First-principles data

* cubic BAs in F-43m, Fe on B's site, neutral, 1 unpaired electron, 1e20 defects/cm³: HSE06 (partly with r2SCAN force constants) + T-matrix and Boltzmann transport (remark: the same calculation in r2SCAN missed its lab check; leaves out scattering by the defect's spin or reorientation; rough, as its spin state depends on the k-points) suppression of the phonon thermal conductivity at 300 K 96 %, excess thermal resistivity at 300 K 13 m K/kW
* amorphous InGaZnO₄ (a-InGaZnO₄), Zn atom (bonded to 4 O; to 5 O without the defect; 2.38 Å from the defect) at an O vacancy (charge +2; the missing O was bonded to 2 In, 1 Ga and 1 Zn; nearest metals Ga at 2.2 Å, Zn at 2.4 Å, In at 2.4 Å, In at 3.0 Å and Zn at 3.4 Å): DFT (r2SCAN) (remark: not checked against measurements; a learned potential made the glass; without the cell's charged background, about 0.2 eV higher per unit of positive charge; with the core hole its sign may differ) initial-state Zn 1s core-level shift (CLS) from the mean Zn binding energy in the defect-free film -0.05 eV, initial-state Zn 1s core-level binding energy shift relative to the same atom in the defect-free structure 0.43 eV
* H-adsorbed Ge(100) (θ = 3.1 H/nm², clean starting surface: p(2×2), buckled dimers), 1.28 nm² cell: r2SCAN+rVV10 n_bb,broken per simulation cell 0.0
* Cl dopant at the O site of amorphous Ga-Zn-O with cation ratio Ga:Zn = 2:1, at an O site originally bonded to Ga at 1.84 Å, Ga at 1.86 Å, Ga at 1.87 Å, Fermi level at the conduction band minimum, against ½Cl2 and ½O2: HISS (remark: a learned potential made the glass; not checked against measurements; one site in one model) ΔE_f (charge +1) 4.30 eV
* amorphous In-Ga-Zn-O (In:Ga:Zn = 1:3:2), O atom (bonded to 2 Ga and 1 Zn; 2.47 Å from the defect) at an O vacancy holding one H (charge -1; as H on metal; the missing O was bonded to 2 In and 1 Ga; nearest metals Ga at 1.8 Å, In at 1.8 Å, In at 2.0 Å, Ga at 3.2 Å and Ga at 3.2 Å): LAK on r2SCAN geometries (remark: such values missed their lab check; a learned potential made the glass; it may ionize in a larger cell; metals trap two of the electrons, and in HSE06 such forms are almost never as stable as charge +1) C_Q (e²qQ/h) of ¹⁷O 5.19 MHz
* a shorted capacitor of wurtzite AlN (0001) between LaO-ended LaNiO3(001) electrodes, 8 cation planes thick, cubic perovskite LaNiO3 strained to fit the film, abrupt single-domain model: LDA on r2SCAN+rVV10 geometries (remark: the same calculation in r2SCAN+rVV10 missed its lab check; an electrode reconstructed; a band edge is near the Fermi level in r2SCAN+rVV10, so carriers may spill into the film; includes any change in the interface's bonding) change in electron Schottky barrier height on polarization reversal (P away from minus toward the electrode) 4.00 eV
* gas-phase reaction Zn(OEt)2 → Zn(OEt) + OEt: a collision-limit estimate on PBE0-D3(BJ) (remark: not checked against measurements) log10 k_∞ (s⁻¹), upper bound, 200 °C -16.0, log10 k_∞ (s⁻¹), upper bound, 300 °C -9.7, log10 k_∞ (s⁻¹), upper bound, 400 °C -5.2
* LaIr3Ge2 in P6/mmm, r2SCAN structure: DFT (r2SCAN) average Fermi velocity 8.66 ×10⁵ m/s
* an extra Li atom in hydrogenated amorphous silicon, with 10% H, Fermi level at mid-gap: HSE06 on r2SCAN geometries (remark: not checked against measurements; a learned potential made the glass) thermodynamically stable charge state 1 e
* Ag₂SrSi₂ in I4/mmm: DFT (r2SCAN) (remark: not checked against measurements) (ρ₀λ)_a, constant mean free path 17.5 ×10⁻¹⁶ Ω m², ρ₀λ product along c (constant mean free path approximation) 12.5 ×10⁻¹⁶ Ω m², product of bulk resistivity and electron mean free path, averaged over current directions, with constant mean free path 15.4 ×10⁻¹⁶ Ω m²
* the gas-phase dissociative electron attachment e⁻ + OCH2CF3 → CF3CH2⁻ + O, parent molecule: 2,2,2-trifluoroethoxyl radical: ωB97M-V//ωB97X-D3(BJ) (remark: not checked against measurements) thermochemical threshold at 0 K 2.47 eV
* dissociative electron attachment to gas-phase TaFCl₃ yielding TaCl₃⁻ + F: r2SCAN-D4//ωB97X-D3(BJ) (remark: not checked against measurements; a ground state's spin is unsure) thermochemical threshold at 0 K 4.68 eV